crystal  system  functional  remark  Hill bulk modulus, BH [GPa]  shear modulus G (VRH) [GPa]
polar orthorhombic (Pca21) ZrO2 with Sc on 3.12% of the cation sites and H on 1.56% of the anion sites  stress-free, one quasi-random Zr31ScO63H cell  r²SCAN+rVV10  not checked against measurements  210  108
ZrO2 (polar orthorhombic, No. 29) doped with Y and Mo on 6.25% and 3.12% of the cation sites respectively  relaxed lattice parameters and positions (zero stress), one Zr29Y2MoO64 SQS, no configurational averaging  GGA-PBEsol  not checked against measurements  193  98